Simulation summary

compound	space group	case	method	remark	result
TiN(100) slab, initially bare, with F surface coverage of 22.4 atoms per square nanometre	-	reaction 1/2 F2(g) → F(surface), 0.71 nm² cell	r2SCAN+rVV10	not checked against measurements; a rebuilt layer, which a real surface needn't reach; the slab may be too thin	mean reaction energy (from zero up to this coverage) -4.01 eV; mean reaction energy (from 16.8 per nm² up to this coverage) -3.99 eV
the gas-phase reaction Co(CO)2(NO)(py) → Co(CO)(NO)(py) + CO	-	py: pyridine	a collision-limit estimate on r2SCAN-D4//PBE0-D3(BJ)	not checked against measurements; the functionals disagree widely; the program warned about an electronic state	log10 of an upper bound on the high-pressure rate constant in s⁻¹ (200 °C) -0.3; log10 of an upper bound on the high-pressure rate constant in s⁻¹ (300 °C) 2.9; log10 of an upper bound on the high-pressure rate constant in s⁻¹ (400 °C) 5.2
OH- and H-passivated Si(100)-2×1 (one of each per dimer, OH lining one side of the row and H the other)	-	C atom (in CH3; bonded to 3 H, and to Si of the surface) of reacted AlMe3 (split into C2H7AlO (with OH from the slab, on O) and CH3 (on Si)), coverage 0.85 per nm²	r2SCAN+rVV10	other products may be lower	bond length C-H 1.09 Å; bond length C-Si (to the surface) 1.88 Å; height above the adsorbate-free surface's top heavy atom 0.3 Å
bare (111) face of platinum	-	reaction HfCl4 → HfCl3* + Cl* at a full inhibitor layer of bis(dimethylamino)dimethylsilane (bound by SiMe2(NMe2)2 → SiC6H17N2* + ½ H2; 1.2 per nm²), less one molecule per cell,, 1.67 nm² cell	r2SCAN+rVV10	an unconfirmed saddle	reacting Hf-Cl distance at the transition state 4.07 Å; reacting Cl-Pt distance at the transition state 2.32 Å
clean monoclinic HfO2(001)	-	ordered monolayer of the thiol C4H10S (R-SH → RS* + H*, R = butyl, H* on a surface anion), 3.79 molecules per nm², 1 per cell	rev-vdW-DF2	this kind of calculation missed its lab check; such tilts were far too large	tilt of the tails from the surface normal 43 degrees
gaseous Rh(C5Me5)	-	name: (pentamethylcyclopentadienyl)rhodium	B2GP-PLYP-D3(BJ)//ωB97X-D3(BJ)	not checked against measurements; spin-contaminated	vertical ionization energy 5.80 eV
clean (100) face of TiN versus amorphous Si3N4 carrying 4.3 NH2 and 4.3 NH groups per square nanometer	-	initial uptake of tricarbonyl(2,3-dimethylbutadiene)ruthenium after the inhibitor trimethoxy(propyl)silane (100 Pa; a layer with a one-molecule gap in each cell wherever it stays), precursor at 10 Pa	transition-state theory on optB88-vdW//r2SCAN+rVV10 (no better than guessing on published processes)	r2SCAN+rVV10 missed its lab check on sticking probabilities; first steps on ideal surfaces, not a film's selectivity; one patch of a glass that a learned potential made; the limits are for a further step that takes 1 s or no time; the slab has a lower form; this approach missed its lab check on selectivity	lower limit of log10 of the uptake rate on TiN(100) over that on Si3N4 (150 °C) 12.5; upper limit of log10 of the uptake rate on TiN(100) over that on Si3N4 (150 °C) 14.2
wurtzite aluminum nitride	P6_3mc, no. 186	C dopant on an Al site, charge 0, spin 1/2, about Cs symmetry, nucleus: Al with 4 N at 1.85 to 1.99 Å, 3.06 Å from the atom with the most spin, mean of 2 alike	HSE06 hybrid DFT	-	quadrupole coupling eQVzz/h of ²⁷Al 7.05 MHz; field-gradient asymmetry η 0.64; net spin on the atom (in its Voronoi cell) 0.012 electrons; net s spin on the atom (in its PAW sphere) 0.002 electrons; net p spin on the atom (in its PAW sphere) 0.002 electrons; net d spin on the atom (in its PAW sphere) 0.002 electrons
Rh	Fm-3m	Mn on Rh's site at the 1/2⟨110⟩ 60° dislocation, Burgers vector 1/2⟨110⟩, line along ⟨110⟩, glide plane (111), one defect per 8.0 Å of line	DFT (PBEsol)	the same calculation in r2SCAN missed its lab check in other metals	binding energy to the dislocation (positive if they attract) 0.21 eV
the gas-phase ion-pair formation e⁻ + SbOBr → SbO⁺ + Br⁻ + e⁻	-	-	B2GP-PLYP-D3(BJ)//ωB97X-D3(BJ)	not checked against measurements	thermochemical threshold energy at 0 K 7.56 eV
InGaZnO4 (amorphous)	-	O atom (bonded to 2 In and 1 Ga; 3.09 Å from the defect) at an O vacancy holding one H (charge +1; as H on metal; the missing O was bonded to 3 In and 1 Zn; nearest metals Zn at 1.8 Å, In at 2.2 Å, In at 2.3 Å, In at 2.5 Å and Zn at 3.0 Å)	HSE06 on r2SCAN geometries	such values missed their lab check; a learned potential made the glass	quadrupole coupling C_Q of ¹⁷O 4.90 MHz
gas-phase dissociation ScMe2(OH)⁻ → ScMe(OH) + CH3⁻	-	-	ωB97M-V//ωB97X-D3(BJ)	not checked against measurements	dissociation energy at 0 K 3.31 eV
rutile TiO2 with 1 Sn for Ti in 8 formula units	-	(110) film at +2% biaxial strain, space group Cm, the ideal rutile cell's axes a ≤ b, single domain at 0 K and fixed strain	DFT-LDA	the same calculation in r2SCAN+rVV10 missed its lab check; the cell is polar, so this may be a frozen ferroelectric's response; undoped rutile TiO2 comes out much too soft	lowest principal static permittivity 86.9; middle principal static permittivity 128; highest principal static permittivity 432
NiAl (CsCl prototype) with Ni replaced by Mn at the Σ5 [001](310) STGB	-	3.86 solute atoms per nm²	DFT-LDA	-	magnetic moment of the Mn solute 2.62 μB
tungsten carbide	P-6m2, no. 187	H bound to the C vacancy	r2SCAN meta-GGA	not checked against measurements	log10 of the vacancies per host atom needed to trap half of the H (100 °C) -6.1; log10 of the vacancies per host atom needed to trap half of the H (400 °C) -3.7; log10 of the vacancies per host atom needed to trap half of the H (800 °C) -2.7
isolated neutral Ne–Mg diatomic system	-	lowest electronic state found, head-on collision, by centre-of-mass energy	scalar-relativistic PBE0	not checked against measurements	distance of closest approach (at 1 eV) 1.891 Å; distance of closest approach (at 3 eV) 1.529 Å; distance of closest approach (at 10 eV) 1.243 Å; distance of closest approach (at 30 eV) 1.017 Å; distance of closest approach (at 100 eV) 0.777 Å; distance of closest approach (at 300 eV) 0.514 Å